Compound & Space group & Functional & g(E$_{F}$) [per eV per atom] \\
\hline
Er3Ga5 & Pnma & r2SCAN & 0.45 \\
CoCu$_{2}$Al$_{7}$ & P4/mnc & r2SCAN & 0.26 \\
Mg$_{2}$Ni$_{6}$N & Fm$\bar{3}$m & r2SCAN & 0.55 \\
NiAu$_{3}$As$_{8}$ & R$\bar{3}$ & r2SCAN & 0.42 \\
B2 TmSb & - & r2SCAN+rVV10 & 0.45 \\
LaNi$_{2}$Zn$_{9}$ & I4$_{1}$/amd & r2SCAN & 0.58 \\
Ca6RhBi2 & P-62m & r2SCAN+rVV10 & 0.26 \\
Y$_{2}$FeIrAl$_{4}$ & Amm2 & r2SCAN & 0.60 \\
CaCuGa$_{2}$ & Cmcm & r2SCAN & 0.28 \\
Y3MnAu5 & R-3 & r2SCAN & 0.54 \\
CoNi$_{5}$As & P4/mmm & r2SCAN & 0.58 \\
BaGe$_{5}$ & Imma & r2SCAN & 0.23 \\